Calculations on a freestanding (001)-oriented ZrO2 thin film 6 cation layers thick, cut from the ferroelectric orthorhombic Pca2_1 phase (c as the polar axis, 1×2 supercell of area 53 Å², positive and negative faces capped with 2 OH⁻ and 2 H⁺ respectively, 1 Zr replaced by Si in the cation layer nearest the positive face) with r²SCAN on r²SCAN+rVV10 geometries (remark: not checked against measurements; sensitive to the arrangement of H) yield a vacuum-level step change ΔΔE_vac (doped minus undoped, positive minus negative side of the polarisation) of -0.04 eV.
Calculations on a freestanding (001)-oriented HfO2 thin film 6 cation layers thick, cut from the ferroelectric orthorhombic Pca2_1 phase (c-axis polarization, 1×2 cell (52 Å²) containing 1 O vacancy and 2 Nd in place of Hf, the dopants in the outermost cation plane on the P+ side, with 2 OH⁻ adsorbed on P+ and 2 H⁺ on P−) with LDA on r²SCAN+rVV10 geometries (remark: not checked against measurements; sensitive to the arrangement of H) yield a vacuum-level step change ΔΔE_vac (doped minus undoped, positive minus negative side of the polarisation) of -0.43 eV.
Calculations on a freestanding (001)-oriented HfO2 thin film 6 cation layers thick, cut from the ferroelectric orthorhombic Pca2_1 phase (polar axis c, 1×2 cell, with 2 × (OH⁻ added on the positive face and H⁺ added on the negative face), doped with 1 La for Hf and 1 interstitial H per 52 Å² cell, dopants in the outermost cation layer at the polarization's positive face) with LDA on r²SCAN+rVV10 geometries (remark: not checked against measurements; includes a lasting rearrangement of the host; sensitive to the arrangement of H) yield a vacuum-level step change ΔΔE_vac (doped minus undoped, positive minus negative side of the polarisation) of -0.44 eV.
With LDA on r²SCAN+rVV10 geometries, we obtain for a freestanding (001)-oriented HfO2 thin film 6 cation layers thick, cut from the ferroelectric orthorhombic Pca2_1 phase (polar c axis, 1×2 cell, 2 OH⁻ on the P+ face and 2 H⁺ on the P− face, 1 Mg_Hf + 1 V_O per 52 Å² cell, Mg in the outermost cation layer of the P− face) (remark: not checked against measurements; sensitive to the arrangement of H) a vacuum-level step change ΔΔE_vac (doped minus undoped, positive minus negative side of the polarisation) of -0.08 eV.
With r²SCAN+rVV10, we obtain for a freestanding (001)-oriented Hf0.5Zr0.5O2 thin film 6 cation layers thick, cut from the ferroelectric orthorhombic Pca2_1 phase (polar axis c, Hf and Zr in alternate planes, 1×2 cell, with 2 × (OH⁻ added on the positive face and H⁺ added on the negative face), doped with 2 Y for Hf and 1 O vacancy per 53 Å² cell, dopants in the middle layers) (remark: not checked against measurements; the doped film is only metastable; includes a lasting rearrangement of the host; sensitive to the arrangement of H; its sign can depend on which middle layer the dopants took) a vacuum-level step change ΔΔE_vac (doped minus undoped, positive minus negative side of the polarisation) of -0.74 eV.
Calculations on a free-standing (001) film of 6 cation layers cut from polar orthorhombic (Pca21) Hf0.5Zr0.5O2 (polar axis c, Hf and Zr in alternate planes, 1×2 cell, with 2 × (OH⁻ added on the positive face and H⁺ added on the negative face), doped with 2 Gd for Hf and 1 O vacancy per 53 Å² cell, dopants in the middle layers) with r²SCAN+rVV10 (remark: not checked against measurements; the doped film is only metastable; sensitive to the arrangement of H; its sign can depend on which middle layer the dopants took) yield a vacuum-level step change ΔΔE_vac (doped minus undoped, positive minus negative side of the polarisation) of 0.20 eV.
Calculations on a freestanding (001)-oriented HfO2 thin film 6 cation layers thick, cut from the ferroelectric orthorhombic Pca2_1 phase (1×2 slab, polar c axis, OH⁻ and H⁺ adsorbed on the positive and negative faces respectively (2 each), 2 Lu-for-Hf substitution and 1 O vacancy, counts per 52 Å² cell, dopants mid-slab) with r²SCAN+rVV10 (remark: not checked against measurements; sensitive to the arrangement of H; its sign can depend on which middle layer the dopants took) yield a vacuum-level step change ΔΔE_vac (doped minus undoped, positive minus negative side of the polarisation) of -1.48 eV.
Calculations on a freestanding (001)-oriented HfO2 thin film 6 cation layers thick, cut from the ferroelectric orthorhombic Pca2_1 phase (polar axis c, 1×2 cell, with 2 × (OH⁻ added on the positive face and H⁺ added on the negative face), doped with 1 Al for Hf and 1 interstitial H per 52 Å² cell, dopants in the middle layers) with LDA on r²SCAN+rVV10 geometries (remark: not checked against measurements; sensitive to the arrangement of H; its sign can depend on which middle layer the dopants took) yield a vacuum-level step change ΔΔE_vac (doped minus undoped, positive minus negative side of the polarisation) of 0.08 eV.
Calculations on a free-standing (001) film of 6 cation layers cut from polar orthorhombic (Pca21) ZrO2 (polar axis c, 1×2 cell, with 2 × (OH⁻ added on the positive face and H⁺ added on the negative face), doped with 1 Ti for Zr per 53 Å² cell, dopants in the middle layers) with LDA on r²SCAN+rVV10 geometries (remark: not checked against measurements; sensitive to the arrangement of H; its sign can depend on which middle layer the dopants took) yield a vacuum-level step change ΔΔE_vac (doped minus undoped, positive minus negative side of the polarisation) of 0.04 eV.
With r²SCAN on r²SCAN+rVV10 geometries, we obtain for a freestanding (001)-oriented HfO2 thin film 6 cation layers thick, cut from the ferroelectric orthorhombic Pca2_1 phase (1×2 slab, polar c axis, OH⁻ and H⁺ adsorbed on the positive and negative faces respectively (2 each), 1 Ba-for-Hf substitution and 1 O vacancy, counts per 52 Å² cell, dopants mid-slab) (remark: not checked against measurements; the doped film is only metastable; includes a lasting rearrangement of the host; sensitive to the arrangement of H; its sign can depend on which middle layer the dopants took) a vacuum-level step change ΔΔE_vac (doped minus undoped, positive minus negative side of the polarisation) of -0.48 eV.
With r²SCAN+rVV10, we obtain for a freestanding (001)-oriented HfO2 thin film 6 cation layers thick, cut from the ferroelectric orthorhombic Pca2_1 phase (polar axis c, 1×2 cell, with 2 × (OH⁻ added on the positive face and H⁺ added on the negative face), doped with 1 Ta for Hf and 1 N for O per 52 Å² cell, dopants in the outermost cation layer at the polarization's negative face) (remark: not checked against measurements; includes a lasting rearrangement of the host; sensitive to the arrangement of H) a vacuum-level step change ΔΔE_vac (doped minus undoped, positive minus negative side of the polarisation) of -1.50 eV.
Calculations on a free-standing (001) film of 6 cation layers cut from polar orthorhombic (Pca21) HfO2 (polar axis c, 1×2 cell, with 2 × (OH⁻ added on the positive face and H⁺ added on the negative face), doped with 2 Sm for Hf and 1 O vacancy per 52 Å² cell, dopants in the middle layers) with r²SCAN on r²SCAN+rVV10 geometries (remark: not checked against measurements; the doped film is only metastable; sensitive to the arrangement of H; its sign can depend on which middle layer the dopants took) yield a vacuum-level step change ΔΔE_vac (doped minus undoped, positive minus negative side of the polarisation) of -1.46 eV.